Simulation summary

* SnS2 (I-42d), (110) surface, 9.7 Å film: DFT-r2SCAN electron affinity 4.80 eV; vs observed: SnS2 (P-3m1): electron affinity = 4.24 eV
* rhombohedral Bi1 In1 Se2 Te1 (R3m), two-dimensional structure, 2 layers thick: PET-OMAD-S+D3(BJ) (machine-learned potential) cleavage energy 0.71 J/m²
* trigonal Ge1 S1 Se1 (P3m1), two-dimensional structure, 1-layer slab: TPSS (remark: doubtful: it includes the strain energy of another functional's geometry) formation energy -0.19 eV per atom
* monoclinic Nb1 S3 Se4 Te1 W3 (Cm): r2SCAN+D3(BJ) formation energy -0.75 eV per atom